{"formula": "gaseous SnCl3(NMe2)", "case": "name: trichloro(dimethylamido)tin", "xc": "ωB97M-V without VV10//ωB97X-D3(BJ)", "remark": "not checked against measurements", "mean static electronic polarizability [Å³]": 16.8}
{"formula": "gaseous Re(OH)4", "case": "name: tetrahydroxorhenium", "xc": "ωB97M-V without VV10//ωB97X-D3(BJ)", "remark": "not checked against measurements", "mean static electronic polarizability [Å³]": 9.49}
{"formula": "gaseous HfCl3Br", "case": "name: bromotrichlorohafnium", "xc": "ωB97M-V without VV10//ωB97X-D3(BJ)", "remark": "not checked against measurements", "mean static electronic polarizability [Å³]": 15.0}
{"formula": "gaseous FeCl3", "case": "name: iron trichloride", "xc": "ωB97M-V without VV10//ωB97X-D3(BJ)", "remark": "not checked against measurements", "mean static electronic polarizability [Å³]": 11.7}
{"formula": "gaseous ClF2", "case": "name: chlorine difluoride", "xc": "ωB97M-V without VV10//ωB97X-D3(BJ)", "remark": "not checked against measurements", "mean static electronic polarizability [Å³]": 3.82}
{"formula": "gaseous AsH2(OH)", "case": "name: hydroxyarsine", "xc": "ωB97M-V without VV10//ωB97X-D3(BJ)", "remark": "not checked against measurements", "mean static electronic polarizability [Å³]": 5.65}
{"formula": "gaseous SnCl3(OPh)", "case": "name: trichloro(phenoxo)tin", "xc": "ωB97M-V without VV10//ωB97X-D3(BJ)", "remark": "not checked against measurements", "mean static electronic polarizability [Å³]": 22.4}
{"formula": "gaseous CuCl2", "case": "name: copper dichloride", "xc": "ωB97M-V without VV10//ωB97X-D3(BJ)", "remark": "not checked against measurements", "mean static electronic polarizability [Å³]": 10.2}
{"formula": "gaseous Co(CO)2(NO)(CNMe)", "case": "name: dicarbonyl(methyl isocyanide)(nitrosyl)cobalt", "xc": "ωB97M-V without VV10//ωB97X-D3(BJ)", "remark": "not checked against measurements; spin-contaminated", "mean static electronic polarizability [Å³]": 16.8}
{"formula": "gaseous AlMeEt", "case": "name: ethyl(methyl)aluminium", "xc": "ωB97M-V without VV10//ωB97X-D3(BJ)", "remark": "not checked against measurements", "mean static electronic polarizability [Å³]": 12.4}
{"formula": "gaseous ZrF4(OMe2)", "case": "name: (dimethyl ether)tetrafluorozirconium", "xc": "ωB97M-V without VV10//ωB97X-D3(BJ)", "remark": "not checked against measurements", "mean static electronic polarizability [Å³]": 9.98}
{"formula": "gaseous GaCl2(OPh)", "case": "name: dichloro(phenoxo)gallium", "xc": "ωB97M-V without VV10//ωB97X-D3(BJ)", "remark": "not checked against measurements", "mean static electronic polarizability [Å³]": 18.9}